hexagonal Ti₃Sb in P6₃/mmc, hexagonal
functional: r2SCAN+SOC
remark: doubtful: it includes the strain energy of another functional's geometry
formation energy: -0.39 eV/atom

trigonal CaZn₂As₂ in P3̄m1, trigonal, at 2 GPa
functional: WC
hole mass (harmonic mean over directions): 0.146 m_e